Y2Co2In (P4/mbm) was studied in PBEsol, where its density of states within about 0.4 eV of the Fermi level equals 0.988 states/eV per atom, its spin polarisation near the Fermi level equals -18.41 %, its shear modulus (Hill average) equals 40.91 GPa, its Young's modulus (Hill average) equals 106.9 GPa, its elastic constant C11 equals 137.7 GPa and its elastic constant C12 equals 68.75 GPa.